triclinic STe (P1, No. 1), (001)-plane biaxial strain: -2% by r2SCAN meta-GGA (remark: doubtful: it relaxed to a cell whose proportions differ from the given one's by over 8%) -> volume 29.9 Å³/atom
rhombohedral ordered SnCdS<sub>0.5</sub>Se<sub>1.5</sub> (R3m, No. 160), cell parameters taken from Sn<sub>2</sub>Ge<sub>2</sub>SSe<sub>3</sub> by r2SCAN meta-GGA (remark: without LO-TO splitting) -> top optical phonon 204 cm-1
rhombohedral ordered Mg<sub>0.5</sub>Hg<sub>0.5</sub>O (R-3m, No. 166) by PBEsol+D3(BJ) -> volume 13.0 Å³/atom
tetragonal Mn<sub>2</sub>NbZr (P4/mmm, No. 123) by DFT (PBEsol) -> elastic constant C12 108.2 GPa, elastic constant C13 111.5 GPa, elastic constant C33 361.6 GPa, elastic constant C44 51.53 GPa, largest spin moment on one atom 0.288 μB, Poisson's ratio (Hill average) 0.332